First-principles data

We ran r²SCAN on a Si DB (Si_3 back-bonded) near SiO2/Si0.75Ge0.25(001), with Si0.75Ge0.25 strained to Si (0.8 Å into the Si0.75Ge0.25 from interface 2, total charge 0, reaction: Si-H → bare Si + H in a nearby bond) (remark: one path at one site in one model; the same calculation in HSE06 missed its lab check) and found that its forward barrier is 2.34 eV.
When an isolated pair of neutral Mo and Re atoms (lowest electronic state found, relative to the separate atoms) is calculated with scalar-relativistic ωB97M-V (remark: not checked against measurements), the interaction energy (0.35 Å apart) is 10527.3 eV, the interaction energy (0.4 Å apart) is 7215.6 eV, the interaction energy (0.45 Å apart) is 5039.3 eV, the interaction energy (0.5 Å apart) is 3548.6 eV, the interaction energy (0.6 Å apart) is 1886.7 eV and the interaction energy (0.7 Å apart) is 1078.7 eV.
We ran B3LYP-D4/C-PCM on the first intermediate in the aqueous cleavage of the Si-O bond of SiF3-OSO2OH (a cluster model of SiO2 in sulfuric acid) by acid hydrolysis with H3O⁺ (3 further explicit waters, etchant at 1 mol/L, associative path; at this point: adduct) and found that its Si-O distance (bond to the leaving group) is 1.653 Å.
We ran rev-vdW-DF2 on SF6 adsorbed on Ru(0001), with a quarter layer of O in hcp hollows (2×2) (coverage 0.99 per nm², intact) (remark: not checked against measurements; at best metastable, as a reacted form is lower in r2SCAN+rVV10) and found that its adsorption energy (negative if bound) is -0.25 eV.
We ran TASK on r²SCAN geometries on ZnO (space group P63mc) with 2.08% Si occupancy of the Zn sites (8.8×10²⁰ Si atoms per cm³) (periodic array of neutral dopants, at the undoped r2SCAN lattice, no spin-orbit coupling) (remark: the same calculation in HSE06 missed its lab check) and found that its calculated change in the band gap (undoped host with as many electrons in jellium) is -0.093 eV, its rise of the absorption edge (undoped host with as many electrons in jellium) is 1.509 eV, its optical effective mass (undoped host with as many electrons in jellium) is 0.503 m_e and its unscreened plasma energy (undoped host with as many electrons in jellium) is 2.20 eV.
We ran DD-r²SCAN on an As_Si center in beta-silicon nitride (space group P6_3/m) (net spin 1 μB at charge 0 and 0 μB at charge -1, in a metastable form at charge -1) (remark: one charge is never the lowest (negative U)) and found that its mass-weighted displacement ΔQ between the charge states (0/-1) is 3.40 amu^½ Å and its largest displacement of an atom between the charge states (0/-1) is 0.64 Å.
We ran r²SCAN+rVV10//rev-vdW-DF2 on Al(CH3CH(CH2)CH3)F2* on Al/Co-terminated CoAl(110) (remark: the same calculation in rev-vdW-DF2 missed its lab check on binding energies; the slab's lower magnetic state isn't used) and found that its harmonic free energy of adsorption at 10 Pa (200 °C) is -0.67 eV, its harmonic free energy of adsorption at 10 Pa (300 °C) is -0.38 eV and its harmonic free energy of adsorption at 10 Pa (400 °C) is -0.09 eV.
We ran r²SCAN on Mg:HfO2 in the antipolar Pbca phase, 9.38 cation% Mg, with compensating V_O on 4.69% of O sites (stress-free, one quasi-random Hf29Mg3O61 cell) (remark: not checked against measurements) and found that its shortest edge of the pseudocubic cell is 5.021 Å, its middle edge of the pseudocubic cell is 5.096 Å and its longest edge of the pseudocubic cell is 5.182 Å.
When the reaction NH3(g) + CH3* → NH2* + CH4(g) (exchange with a surface group; the molecule's H atom bonds to the surface group's C atom, and the rest of the molecule stays on the surface) at a surface Ga atom on otherwise H-covered GaN(0001) (H on three top atoms in four, a neighbouring Ga bears H, 1.05 nm² cell) is calculated with transition-state theory on r²SCAN+rVV10 (remark: not checked against measurements), the log10 of the rate of crossing the barrier in s⁻¹ (from the gas at 1 Torr, per free site, 700 °C) is 4.2, the log10 of the rate of crossing the barrier in s⁻¹ (from the gas at 1 Torr, per free site, 900 °C) is 3.9, the log10 of the rate of crossing the barrier in s⁻¹ (from the gas at 1 Torr, per free site, 1100 °C) is 3.7, the log10 of the rate constant of crossing the barrier in s⁻¹ (from the adsorbed state, 700 °C) is 5.9, the log10 of the rate constant of crossing the barrier in s⁻¹ (from the adsorbed state, 900 °C) is 7.2 and the log10 of the rate constant of crossing the barrier in s⁻¹ (from the adsorbed state, 1100 °C) is 8.0.
When a shorted metal-ferroelectric-metal structure of Pca2_1 Hf0.5Zr0.5O2(001) with Nb-terminated NbN(111) as top and bottom electrodes (8 cation planes thick, ordered alloy, rock-salt NbN strained to fit the film, abrupt single-domain model, polarization counted from cubic fluorite) is calculated with TASK on r²SCAN+rVV10 geometries (remark: the same calculation in HSE06 missed its lab check; an electrode reconstructed), the electron barrier (interface that the polarization points away from) is 1.20 eV, the electron barrier (interface that the polarization points toward) is 0.40 eV, the hole barrier (interface that the polarization points away from) is 4.12 eV and the hole barrier (interface that the polarization points toward) is 4.92 eV.
When ditungsten boride (space group I4/mcm) (r2SCAN structure) is calculated with HSE06 + Boltzmann transport with a constant mean free path (remark: the same calculation in r2SCAN missed its lab check; the lattice has imaginary phonons at 295 K in one or more functionals), the apparent carrier density from the size of the mean Hall coefficient at 295 K is 3.06 ×10²² cm⁻³ and the Hall mobility at 295 K per nm of mean free path is 2.27 cm²/(V s).
We ran spin-polarized r²SCAN+rVV10 on geometries relaxed without spin on a shorted capacitor of wurtzite Al0.75Sc0.25N (0001) between Ti-ended TiB2(0001) electrodes (8 cation planes thick, ordered alloy with zigzag chains of the rarer cation, AlB2-type TiB2 strained to fit the film, abrupt single-domain model) (remark: the same calculation in r2SCAN+rVV10 missed its lab check; the electrode is strained by up to 6.8%; includes any change in the interface's bonding) and found that its change in the electron barrier on polarization switching (pointing away from the electrode minus toward it) is -0.44 eV.